Au4KSn2 in I-4c2, tetragonal | r2SCAN meta-GGA | plasma frequency 4.56 eV | rms Fermi velocity 7.74 ×10⁵ m/s | resistivity times mean free path 19.2 ×10⁻¹⁶ Ω m² | lowest plasma frequency 4.09 eV | highest plasma frequency 5.37 eV | resistivity times mean free path along best axis 13.8 ×10⁻¹⁶ Ω m²
rock-salt ScAs in Fm-3m | r2SCAN meta-GGA | reflectance (450 nm) 41 % | reflectance (550 nm) 42 % | reflectance (633 nm) 43 % | reflectance (650 nm) 43 %